Simulation summary

Task: estimate the r2SCAN meta-GGA result for Te on Si's site next to interstitial C in diamond cubic Si (Fd-3m) (charge +2, C1 symmetry).
Answer: shortest C–Si bond length at the defect (64-site supercell, single k-point) 1.790 Å and total spin moment m_spin 0 Bohr magnetons